{"formula": "MgAu2F8", "sg": "C2/m", "xc": "r²SCAN + spin-orbit coupling", "valence spin splitting [meV]": 0.00, "valence spin splitting coefficient α [eV Å]": 0.00, "conduction spin splitting [meV]": 0.00, "conduction spin splitting coefficient α [eV Å]": 0.00}
{"formula": "FrCdP", "sg": "P4/nmm", "xc": "r²SCAN + spin-orbit coupling", "valence spin splitting [meV]": 0.00, "valence spin splitting coefficient α [eV Å]": 0.00, "conduction spin splitting [meV]": 0.00, "conduction spin splitting coefficient α [eV Å]": 0.00}
{"formula": "NaCs₂SbF₆", "sg": "R3̄m, no. 166", "xc": "r²SCAN + spin-orbit coupling", "valence spin splitting [meV]": 0.00, "valence spin splitting coefficient α [eV Å]": 0.00, "conduction spin splitting [meV]": 0.00, "conduction spin splitting coefficient α [eV Å]": 0.00}
{"formula": "C₉H₁₅NO₈", "sg": "P2₁, no. 4", "xc": "r²SCAN + spin-orbit coupling", "valence spin splitting [meV]": 0.00, "conduction spin splitting [meV]": 0.00}